First-principles data

Si2H6 on hydroxylated bixbyite Y2O3(111) with 3.1 bridging OH per nm², coverage 0.52 per nm², intact | r2SCAN+rVV10 | shortest bond from adsorbate Si to surface Y 3.38 Å | shortest bond from adsorbate H to surface Y 2.35 Å | shortest bond from adsorbate Si to surface O 1.69 Å | largest change in Si-H bond length on adsorption 0.151 Å | largest change in Si-Si bond length on adsorption 0.062 Å